Within DFT-r2SCAN, Sr:HfO2 in the antipolar Pbca phase, 3.12 cation% Sr, with compensating V_O on 1.56% of O sites (coherent with the (001) plane of the polar phase at -2% biaxial strain, in its own most stable orientation, one SQS supercell (Hf31SrO63)) (remark: not checked against measurements) is found to have a relative energy with respect to the ferroelectric Pca2_1 film of -46.8 meV per formula unit.
Within r2SCAN+rVV10, Ca-doped polar orthorhombic HfO2 (Pca2₁) with Ca on 3.12% of cation sites and charge-compensating vacancies on 1.56% of O sites (coherent with the (001) plane of the polar phase at 0% biaxial strain, in its own most stable orientation, one SQS supercell (Hf31CaO63)) (remark: not checked against measurements) is found to have a relative energy with respect to the ferroelectric Pca2_1 film of 0.0 meV per formula unit.